Calculated properties

PBE predicts that CuAlCl$_{4}$ (copper(I) tetrachloroaluminate) in P$\bar{4}$2c, #112 has a net magnetic moment of 0.00 μB/atom. PBE gives the Ce-Ni compound CeNi$_{5}$ in P6/mmm, #191 a net magnetic moment of 0.15 μB/atom. r2SCAN+rVV10 predicts that WOF$_{3}$ in P4$_{2}$/mnm, #136 has a net magnetic moment of 0.00 μB/atom. PBE predicts that AgInS$_{2}$ (silver indium sulfide) in I$\bar{4}$m2, #119 has a net magnetic moment of 0.00 μB/atom. PBEsol predicts that Hf$_{3}$Zr$_{3}$N (hafnium zirconium nitride) in R3, #146 has a net magnetic moment of 0.00 μB/atom. r2SCAN+rVV10 predicts that I$_{2}$O$_{5}$ (diiodine pentoxide) in P2$_{1}$/c, #14 has a net magnetic moment of 0.00 μB/atom. r2SCAN+rVV10 predicts that Cs$_{2}$Mn$_{3}$S$_{4}$ (cesium manganese sulfide) in Ibam, #72 has a net magnetic moment of 0.00 μB/atom. PBE predicts that Na$_{2}$FeO$_{4}$ (sodium ferrate) in Fd$\bar{3}$m, #227 has a net magnetic moment of 0.00 μB/atom. r2SCAN+rVV10 predicts that RePN4 in I-4 has a net magnetic moment of 0.00 μB/atom. r²SCAN predicts that BaMgSiS4 in I222 has a net magnetic moment of 0.00 μB/atom. r2SCAN+U gives Hg$_{2}$Mn$_{3}$O$_{8}$ (mercury manganese oxide) in C2/m, #12 a net magnetic moment of 0.00 μB/atom. r²SCAN predicts that Sm$_{2}$MoSiO$_{8}$ in I$\bar{4}$, #82 (remark: 4f moments left out) has a net magnetic moment of 0.00 μB/atom. r²SCAN gives SrCdSbH in P6$_{3}$mc, #186 a net magnetic moment of 0.00 μB/atom. r²SCAN predicts that Fe$_{2}$V$_{4}$O$_{13}$ (iron tetrapolyvanadate) in P4/m, #83 has a net magnetic moment of 0.00 μB/atom. r2SCAN+U predicts that K$_{4}$AlCr$_{2}$F$_{12}$ (potassium aluminum chromium fluoride) in P4$_{2}$/mmc, #131 (remark: the magnetic order is undecided) has a net magnetic moment of 0.37 μB/atom. PBE gives Li$_{5}$OBr$_{3}$ in Pmm2, #25 a net magnetic moment of 0.00 μB/atom. r2SCAN+U gives Ni$_{3}$OsO$_{6}$ (nickel osmium oxide) in R3, #146 a net magnetic moment of 0.00 μB/atom. r²SCAN predicts that the Y-Mg-Pd compound Y$_{12}$Mg$_{3}$Pd$_{2}$ in I4/mmm, #139 has a net magnetic moment of 0.12 μB/atom. r2SCAN+U+rVV10 predicts that CoCr$_{2}$Br$_{6}$ (cobalt chromium bromide) in Pnn2, #34 has a net magnetic moment of 0.56 μB/atom. r²SCAN gives TlBa$_{2}$BiO$_{6}$ (thallium barium bismuth oxide) in Fm$\bar{3}$m, #225 a net magnetic moment of 0.00 μB/atom. r2SCAN+rVV10 gives Rb$_{2}$HgNiCl$_{6}$ (rubidium mercury nickel chloride) in P$\bar{3}$m1, #164 a net magnetic moment of 0.00 μB/atom. r²SCAN predicts that CsOH·2H$_{2}$O in P4mm, #99 has a net magnetic moment of 0.00 μB/atom. r2SCAN+rVV10 gives TaNbO$_{5}$ (tantalum niobium oxide) in Cc, #9 a net magnetic moment of 0.00 μB/atom. r²SCAN predicts that Mn$_{7}$Ge$_{3}$ (manganese germanide) in I4/mmm, #139 has a net magnetic moment of 0.00 μB/atom. PBE predicts that the Hf-Ni-Sn compound HfNi$_{3}$Sn$_{2}$ in P$\bar{3}$m1, #164 has a net magnetic moment of 0.00 μB/atom. r²SCAN gives ZrMn$_{2}$Pt$_{3}$Sb$_{3}$ (zirconium manganese platinum antimonide) in Imm2, #44 a net magnetic moment of 1.00 μB/atom. r²SCAN predicts that Ba$_{2}$LaPuO$_{6}$ (barium lanthanum plutonium oxide) in P2$_{1}$/c, #14 has a net magnetic moment of 0.00 μB/atom. r²SCAN predicts that Mg$_{2}$TeO$_{5}$ in C2/c, #15 has a net magnetic moment of 0.00 μB/atom. In experiments on NiFe0.5Cr1.5O4 (alloy), the saturation moment per atom is 0.071 μB (per formula unit, saturation at 0 K, magnetization). r2SCAN+U gives Ni2FeCr3O8 in R3m a net magnetic moment of 0.29 μB/atom. HSE06 gives Na$_{2}$CaSc$_{2}$O$_{5}$ (sodium calcium scandium oxide) in Cm, #8 a net magnetic moment of 0.00 μB/atom. r2SCAN+rVV10 gives LiBiSe$_{2}$ (lithium bismuth selenide) in R$\bar{3}$m, #166 a net magnetic moment of 0.00 μB/atom. r²SCAN predicts that PbCO$_{3}$ (lead carbonate) in R$\bar{3}$c, #167 has a net magnetic moment of 0.00 μB/atom.